When a W vacancy near the amorphous HfO<sub>2</sub>/monolayer WS<sub>2</sub> interface (3.1 Å into the monolayer WS2 from interface 2, at a site bonded to 6 S) is calculated with HSE06+D3(BJ) (remark: one site in one model; one charge is only metastable; the carrier is trapped on other atoms nearby; not converged with the cell's size; this method missed its lab check), the E<sub>t</sub> − E<sub>V</sub> (-3/-4, ML WS<sub>2</sub>) is 2.38 eV, the thermodynamic (-3/-4) charge-state transition level below the CB minimum of single-layer WS<sub>2</sub> is -0.31 eV, the defect level (-3/-4) above E<sub>V</sub> of a-HfO<sub>2</sub> is 3.73 eV and the trap depth below the conduction band of amorphous HfO<sub>2</sub>, -3/-4 transition is 1.82 eV.